## trigonal As1 S2 Y3 (P-3m1)
r²SCAN+rVV10 results
density of states within about 0.2 eV of the Fermi level: 0.357 states/eV per atom

## tetragonal Fe1 O1 Pd1 Te1(1 0 0) (P4/nmm), slab thickness = 7.7 Å
DFT-PBEsol results
density of states within about 0.2 eV of the Fermi level: 0.706 states/eV per atom
spin polarisation near the Fermi level: -42.30 %
largest spin moment on one atom: 2.845 μB